1. amorphous indium gallium zinc oxide with an atomic ratio of In:Ga:Zn = 1:1:2, O atom (neighbours Ga at 1.82 Å (which has 4 O), Zn at 1.93 Å (4 O), Ga at 1.93 Å (4 O); 2.91 Å from the defect) at an O vacancy (charge 0; the missing O was bonded to 2 In and 1 Ga; nearest metals Ga at 1.5 Å, In at 1.7 Å, In at 2.2 Å, Ga at 3.3 Å and Ga at 3.5 Å), 1 eV smearing, energy calibration from the experimental ZnO peak position: r2SCAN with a full core hole (remark: not checked against measurements; a learned potential made the glass) O K-edge σ_abs at peak 1 of 2 1.02 Mb, oxygen K-edge photoabsorption cross section at peak 2 of 2 0.63 Mb
2. isolated system of one neutral tantalum atom and one neutral mercury atom, lowest state found, E(AB) − E(A) − E(B): scalar-relativistic ωB97M-V (remark: not checked against measurements) interatomic potential energy U(r) at r = 0.45 Å 7701.3 eV, interatomic potential energy U(r) at r = 0.5 Å 5398.6 eV, interatomic potential energy U(r) at r = 0.6 Å 2750.5 eV, interatomic potential energy U(r) at r = 0.7 Å 1517.8 eV, interatomic potential energy U(r) at r = 0.8 Å 875.8 eV, interatomic potential energy U(r) at r = 0.9 Å 522.7 eV
3. bare anatase TiO2(101), reaction Ti* + 4 CH3COOH(g) → Ti vacancy holding 4 H + Ti(CH3COO)4(g) at a top Ti atom (originally bonded to 5 O), simulation cell with a 1.55 nm² cross-section parallel to the surface: r2SCAN+rVV10 (remark: this method missed its lab check on which materials etch; the last uptake includes an O atom's return to its site) overall energy of reaction per atom etched -1.22 eV
4. bixbyite Y2O3, complex of a vacancy on the yttrium sublattice and a nitrogen-for-oxygen substitution, charge 0, spin 1, on the Y site with 6 O at a mean 2.28 Å, about C1 symmetry, nucleus: Y with 6 O at 2.18 to 2.63 Å, 3.42 Å from the atom with the most spin, mean of 2 alike: DD-PBE0 on HSE06 geometries (remark: the isotropic part lacks core polarization) A_iso(⁸⁹Y) -3.23 MHz, anisotropic ⁸⁹Y hyperfine parameter b (A∥ = a + 2b) -0.52 MHz
5. gaseous AlMe(OSiH3), name: methyl(siloxo)aluminium: G0W0@ωB97X-D3(BJ)//ωB97X-D3(BJ) (remark: not checked against measurements) E_B of occupied level 7 (numbered from the HOMO, degenerate levels grouped) 14.2 eV, E_B of occupied level 8 (numbered from the HOMO, degenerate levels grouped) 15.3 eV, E_B of occupied level 9 (numbered from the HOMO, degenerate levels grouped) 18.4 eV, E_B of occupied level 10 (numbered from the HOMO, degenerate levels grouped) 22.2 eV, E_B of occupied level 11 (numbered from the HOMO, degenerate levels grouped) 29.9 eV
6. amorphous indium gallium zinc oxide with an atomic ratio of In:Ga:Zn = 1:4:1, H atom (of a hydroxyl; nearest O at 0.984 and 1.99 Å; its O has Ga at 1.90 Å (which has 4 O), Ga at 2.05 Å (5 O)) at interstitial H (charge +1; as a hydroxyl; nearest metals Ga at 2.4 Å, Ga at 2.4 Å, Ga at 2.8 Å, Zn at 3.0 Å and Ga at 3.1 Å): HSE06 on r2SCAN geometries (remark: such values missed their lab check, which had only other elements; a learned potential made the glass) ²H quadrupole coupling constant C_Q 0.238 MHz, EFG tensor asymmetry 0.07
7. gas-phase formation of GeCl(OCH3)3 and HCl from GeCl2(OCH3)2 and CH3OH by protonolysis: ωB97X-D3(BJ) length of the reacting Ge–Cl bond in the first reactant 2.13 angstrom, Mayer bond order (MBO) of the reactive Ge–Cl bond in the first reactant 1.07, first reactant's Hirshfeld charge on germanium 0.54 e, d(H–O) of the reacting bond in the second reactant 0.96 angstrom, BO_Mayer(H–O) of the reacting bond in reactant 2 0.98
8. 5-layer stack of InSe in AbbA BccB AbbA CaaC AbbA stacking, site order: bottom to top, uppercase = anion: optB86b-vdW (remark: not checked against measurements; sensitive to the choice of valence shells) van der Waals gap between the facing atomic planes of layers 1 and 2 from the bottom 3.012 angstrom, van der Waals gap between the facing atomic planes of layers 2 and 3 from the bottom 3.010 angstrom, van der Waals gap between the facing atomic planes of layers 3 and 4 from the bottom 3.011 angstrom, van der Waals gap between the facing atomic planes of layers 4 and 5 from the bottom 3.013 angstrom
9. Hf diffusion in fcc Cu along the Σ3 (111) symmetric tilt grain boundary with tilt axis [1-10]: RPBE (remark: the same calculation in r2SCAN missed its lab check) solute segregation energy from the preferred site in bulk copper (negative for binding) 0.04 eV
10. MnCl2(10-14) surface, reaction Mn(CH3CN)* + CH3CN(g) → Mn(CH3CN)2* at a top Mn atom (originally bonded to 5 Cl), simulation cell with a 1.58 nm² cross-section parallel to the surface: RPBE//r2SCAN+rVV10 (remark: not checked against measurements; a state may be metastable) ΔE of ligand uptake 0.07 eV
11. AlN(10-10), with one NH2 on each top Al and one H on each top N, band of the less bonded N-H stretch of hydrogen-bonded NH2 bonded to Al (one mode per cell) at the reacting site after the step N-H* + HfCl4 → N-HfCl3* + HCl, 0.9 nm² cell: rev-vdW-DF2 (remark: the product may have lower forms) average bond length for the stretching mode 1.020 angstrom
12. elementary step Ru(CH2CHCHCH2)(CO)3* → Ru(CH2CHCHCH2)(CO)2* + CO* on Ru(0001) at an O precoverage of 10.1 nm⁻², 1.59 nm² of surface per periodic cell: optB88-vdW//rev-vdW-DF2 (remark: the same calculation in rev-vdW-DF2 missed its lab check on clean surfaces' barriers; the barrier may be too high, as the path starts above the reactants' lowest state; the saddle has no imaginary mode on a rigid slab) E_TS − E(gas-phase reactant) -1.14 eV
13. outward N diffusion step at the CoSi(100) surface terminated by Co and Si, least tightly bound of 4 adsorbed N per cell (5.1 per nm²), returning to its most stable surface site from its most stable site up to 2.15 Å below, with the others kept on the surface: BEEF-vdW + harmonic transition-state theory on rescaled rev-vdW-DF2 geometries and vibrations (remark: not checked against measurements; magnetic, but relaxed without spin; the saddle leads to a state with a displaced host atom) base-10 logarithm of the rate constant in s⁻¹ at 200 °C 11.2, base-10 logarithm of the rate constant in s⁻¹ at 300 °C 11.6, base-10 logarithm of the rate constant in s⁻¹ at 400 °C 11.8
14. gaseous ZrPhCl3, name: trichloro(phenyl)zirconium: G0W0@ωB97X-D3(BJ)//ωB97X-D3(BJ) (remark: not checked against measurements) E_B of occupied level 13 (numbered from the HOMO, degenerate levels grouped) 17.5 eV, E_B of occupied level 14 (numbered from the HOMO, degenerate levels grouped) 19.5 eV, E_B of occupied level 15 (numbered from the HOMO, degenerate levels grouped) 19.9 eV, E_B of occupied level 16 (numbered from the HOMO, degenerate levels grouped) 23.7 eV, E_B of occupied level 17 (numbered from the HOMO, degenerate levels grouped) 24.5 eV, E_B of occupied level 18 (numbered from the HOMO, degenerate levels grouped) 26.6 eV
15. the gas-phase protolysis RhCp(CO)2 + CH3C(O)OH → Rh(CH3C(O)O)(CO)2 + CpH: PBE0-D3(BJ)//ωB97X-D3(BJ) (remark: the same calculation in ωB97M-V missed its lab check on transition metals' reaction enthalpies) enthalpy of reaction at 298 K 65.0 kJ/mol
16. monoclinic HfO2, complex of an interstitial hydrogen atom and a niobium-for-hafnium substitution, total spin moment of 0 μB in the +2 charge state and 1 μB in the +1 charge state, with a metastable structure in the +1 charge state: HSE06 (remark: the pair isn't bound at some charges; such barriers missed their lab check, and real ones can be far lower) electron capture barrier from Marcus theory (initial charge state +2) 0.41 eV
17. (110) ZnF2 with one additional ZnF2 unit, ligand transfer F* + Al(CH3)3 → CH3* + AlF(CH3)2, which hands CH3 to the added Zn atom (originally bonded to 5 F), simulation cell with a 1.65 nm² cross-section parallel to the surface: HSE06-D3(BJ)//r2SCAN+rVV10 (remark: r2SCAN+rVV10 missed its lab check on barriers; a surface atom is also pulled from its site; no saddle was found; the barrier from the intact adsorbed state is unknown) E_a,overall (largest rise from any state to a later one, incl. desorption) 1.99 eV
18. the reaction SiI2CH3* → CH3* + SiI2* on Si/Ti-terminated C54-TiSi2(131) (axes a < b < c): harmonic transition-state theory on r2SCAN+rVV10//rev-vdW-DF2 (remark: the same calculation in rev-vdW-DF2 missed its lab check on barriers; only an estimate, as no saddle converged) log₁₀ of the forward rate constant k_f (s⁻¹) at 200 °C -2.3, log₁₀ of the forward rate constant k_f (s⁻¹) at 300 °C 0.4, log₁₀ of the forward rate constant k_f (s⁻¹) at 400 °C 2.3, log₁₀(k_−1/s⁻¹), reverse step, per site with θ = 1 for each reacting adsorbate, T = 300 °C 6.9
19. amorphous-phase Ga2O3, O atom (bonded to 3 Ga; 3.21 Å from the defect) at interstitial H (charge -1; as a hydroxyl; nearest metals Ga at 2.3 Å, Ga at 2.5 Å, Ga at 2.7 Å, Ga at 2.8 Å and Ga at 3.0 Å): r2SCAN (remark: not checked against measurements; a learned potential made the glass; metals trap two of the electrons; includes a lasting rearrangement of the glass; without the cell's charged background, about 0.2 eV higher per unit of positive charge; with the core hole its sign may differ) initial-state O 1s core-level shift (CLS) from the mean O binding energy in the defect-free film -0.31 eV, initial-state O 1s core-level shift (CLS) from the same atom's binding energy in the pristine structure -0.30 eV
20. a-InGaO (In:Ga = 1:5), In atom (with a share of the trapped electrons; neighbours O at 2.12, 2.14, 2.17 and 2.29 Å; nearest metal Ga at 2.66 Å; 1.8 Å from the defect) at an O vacancy (charge 0; the missing O was bonded to 1 In and 2 Ga; nearest metals Ga at 1.5 Å, In at 1.8 Å, Ga at 2.3 Å, Ga at 3.2 Å and Ga at 3.4 Å): r2SCAN ΔSCF (remark: not checked against measurements; a learned potential made the glass) In 3d core-level shift (CLS) from the mean In binding energy in the pristine film -0.19 eV
21. a-HfO2 on a-InGa3Zn2O8, O vacancy with added 2 H (charge +2; 5.9 Å into the amorphous InGa3Zn2O8 from the interface; nearest its centre are H at 1.0 Å, O at 1.7 Å and H at 1.8 Å) in a stack: PBEsol on HSE06 geometries (remark: atoms' shifts narrowly missed their lab check; one small model of the interface; includes a wider rearrangement of the stack; atoms move off their sites; the passivant doesn't stay bonded at the defect) defect-induced initial-state O 1s CLS of a single atom at 1.7 Å from the centre of the defect 2.16 eV, defect-induced initial-state O 1s CLS of a single atom at 2.0 Å from the centre of the defect 0.05 eV, defect-induced initial-state Ga 2p CLS of a single atom at 2.2 Å from the centre of the defect 0.33 eV, defect-induced initial-state Ga 2p CLS of a single atom at 2.4 Å from the centre of the defect 0.64 eV, defect-induced initial-state O 1s CLS of a single atom at 2.5 Å from the centre of the defect 1.30 eV, defect-induced initial-state Ga 2p CLS of a single atom at 2.8 Å from the centre of the defect 0.69 eV
22. HfZrO4 (Pc), tungsten-for-hafnium substitution, polar orthorhombic phase, Hf and Zr in alternate (001) planes, charge -1, spin 3/2, about C1 symmetry, nucleus: Zr with 7 O at 2.05 to 2.29 Å, 3.42 Å from the atom with the most spin: r2SCAN on HSE06 geometries (remark: hardly checked against measurements for such a metal; the isotropic part is numerically unsure by about 3 MHz; the isotropic part lacks core polarization; in a test radical the isotropic part was over 25% off the all-electron value) a_iso(⁹¹Zr) -3.71 MHz
23. elementary step Si2H6(ads) → SiH3SiH2(ads) + H(ads) on CO-precovered (5.7 nm⁻²) δ-Ni2Si(100) with Ni termination, indexed in the b < a < c setting, 1.05 nm² of surface per periodic cell: harmonic transition-state theory on optB88-vdW//rev-vdW-DF2 (remark: the same calculation in rev-vdW-DF2 missed its lab check on clean surfaces' barriers; the layer rearranges into a higher form than its reference, and a lower one may exist) log₁₀(k_−1/s⁻¹), reverse step, per site with θ = 1 for each reacting adsorbate, T = 300 °C 9.3
24. amorphous In-Ga-Zn oxide (In:Ga:Zn = 3:2:1), Ga atom (bonded to 4 O; 2.57 Å from the defect) at interstitial H (charge -1; as a hydroxyl; nearest metals In at 2.4 Å, Zn at 2.4 Å, In at 2.5 Å, Ga at 2.6 Å and In at 3.1 Å): r2SCAN (remark: not checked against measurements; a learned potential made the glass; metals trap two of the electrons, and in HSE06 such forms are almost never as stable as charge +1; without the cell's charged background, about 0.2 eV higher per unit of positive charge; with the core hole its sign may differ) initial-state Ga 1s core-level shift (CLS) from the mean Ga binding energy in the defect-free film 0.17 eV, initial-state Ga 1s core-level shift (CLS) from the same atom's binding energy in the pristine structure 0.22 eV
25. O_i near the a-Al2O3/a-In3GaZn2O8 interface, 3.6 Å into the amorphous Al2O3 from interface 1, bonded to 1 Al + 1 In + 1 O at charge +1, bonded to 3 Al at charge -2, Fermi level at the VBM of amorphous In3GaZn2O8, against O2 molecules: r2SCAN (remark: one site in one model; not checked against measurements) defect formation energy in charge state 0 1.21 eV, defect formation energy in charge state -2 2.87 eV
26. the reaction MoF5* → MoF4* + F* on Si-terminated Mo3Si(110) precovered with 14.8 H per nm², 1.35 nm² cell: harmonic transition-state theory on r2SCAN+rVV10//rev-vdW-DF2 (remark: the same calculation in rev-vdW-DF2 missed its lab check on clean surfaces' barriers; the layer rearranges into a higher form than its reference, and a lower one may exist; may be too fast, as any rise to the separated fragments isn't counted; further bonds break past the saddle) log10(s_r) at 300 °C, with s_r the reactive sticking coefficient without blocking by the layer 0.0
27. Ge dangling bond with two Ge and one Si back-bond near the SiO2/Si0.25Ge0.75(001) interface, the Si0.25Ge0.75 relaxed, 0.5 Å into the Si0.25Ge0.75 from interface 2, total charge 0, reaction: Ge• + HCl → Ge-Cl + H: r2SCAN + transition-state theory with a kT/h prefactor (remark: one path at one site in one model; the released atom ends up bonded, not free; more than one step, with one saddle converged; not checked against measurements) log10 k_r (s⁻¹, ZPE-corrected, T = 125 °C) 1.6, log10 k_r (s⁻¹, ZPE-corrected, T = 400 °C) 6.4
28. gaseous MoHF, name: fluorohydridomolybdenum: G0W0@ωB97X-D3(BJ)//ωB97X-D3(BJ) (remark: not checked against measurements) E_B of occupied level 1 (numbered from the HOMO, degenerate levels grouped) 8.7 eV, E_B of occupied level 2 (numbered from the HOMO, degenerate levels grouped) 9.0 eV, E_B of occupied level 3 (numbered from the HOMO, degenerate levels grouped) 9.5 eV, E_B of occupied level 4 (numbered from the HOMO, degenerate levels grouped) 11.0 eV, E_B of occupied level 5 (numbered from the HOMO, degenerate levels grouped) 11.5 eV, E_B of occupied level 6 (numbered from the HOMO, degenerate levels grouped) 14.0 eV
29. atomic H adsorbed on IrSi(011) (indexed with b < a < c, Si termination) pre-dosed to 10.2 H per nm², 1.57 nm² of surface per periodic cell: optB88-vdW//rev-vdW-DF2 (remark: the same calculation in rev-vdW-DF2 missed its lab check on clean surfaces) E_form (ref. H2(g)) -0.12 eV, change in adsorption energy relative to the clean surface (positive = weaker binding) 0.17 eV
30. gaseous SnCl3(OCH2CF3), name: trichloro(2,2,2-trifluoroethoxo)tin: binary-encounter-Bethe (BEB) theory on G0W0 levels//ωB97X-D3(BJ) (remark: not checked against measurements) electron-impact TICS at 100 eV 21.0 Å², electron-impact TICS at 200 eV 17.4 Å², electron-impact TICS at 500 eV 10.5 Å², electron-impact TICS at 1000 eV 6.48 Å²
31. alpha-quartz SiO2 (P3221), interstitial potassium atom, charge 0, spin 1/2, about C1 symmetry, nucleus: K with 7 O at 2.40 to 2.76 Å, part of the defect, 2.93 Å from the atom with the most spin: r2SCAN on HSE06 geometries (remark: this charge is never the stable one; the isotropic part lacks core polarization) ³⁹K isotropic hyperfine coupling constant A_iso 3.27 MHz, b for ³⁹K (A∥ = a + 2b) 0.11 MHz
32. a-InZnO (In:Zn = 2:1), In atom (neighbours O at 2.08, 2.10, 2.11, 2.14 and 2.63 Å; H at 1.98 Å; nearest metal In at 3.31 Å; 1.98 Å from the defect) at an O vacancy holding two H (charge +2; as one H on metal and a hydroxyl; the missing O was bonded to 3 In and 1 Zn; nearest metals In at 2.1 Å, In at 2.1 Å, In at 2.6 Å, Zn at 2.9 Å and In at 3.2 Å): r2SCAN (remark: not checked against measurements; a learned potential made the glass; without the cell's charged background, about 0.2 eV higher per unit of positive charge; with the core hole its sign may differ) initial-state In 1s core-level shift (CLS) from the mean In binding energy in the defect-free film -0.06 eV, initial-state In 1s core-level shift (CLS) from the same atom's binding energy in the pristine structure 0.51 eV